First-principles data

When Al₃P₂As (P3m1) (ε_[0001] = +0.5%, uniaxial) is calculated with HSE06@PBE, the theoretical Eg (direct) is 3.243 eV.
We ran PBE0 on scandium tantalate (Pc) (external pressure of 6 GPa) and found that its theoretical Eg (direct) is 5.625 eV.
We ran PBE0 on In₃GaO₆ (R3) and found that its theoretical Eg (direct) is 3.479 eV.
We ran r²SCAN+D3(BJ) on GeSnSeTe (P6̄m2) and found that its theoretical Eg (direct) is 0.937 eV.